| formula | symmetry | case | theory | work function Φ [eV] |
|---|---|---|---|---|
| CrTiZrN3 | I4mm | (110) surface, 8.7 Å film | HSE06 hybrid DFT | 2.54 |
| hexagonal ScPd2Sn(10-10) surface | P6_3/mmc, No. 194 | 3.9 Å film | DFT (PBEsol) | 4.00 |
| tetragonal Y4Al2O(100) surface | I4/mmm, No. 139 | 11.4 Å film | r2SCAN meta-GGA | 3.05 |
| tetragonal V5W4Cr(110) surface | P4/mmm, No. 123 | 8.5 Å film | HSE12s | 4.93 |
| tetragonal ordered W0.5Mo0.5Pd2(110) surface | P4/mmm, No. 123 | 7.7 Å film | DFT (PBEsol) | 4.76 |
| HfZrNbS6 | P312 | sheet, 4 layers | HSE06+D3(BJ) | 5.42 |
| orthorhombic TiNi2CuAl2(010) surface | Amm2, No. 38 | 6.3 Å film | r2SCAN meta-GGA | 4.57 |
| tetragonal SnTe3(100) surface | P4/nmm, No. 129 | 6.6 Å film | DFT (PBEsol) | 4.60 |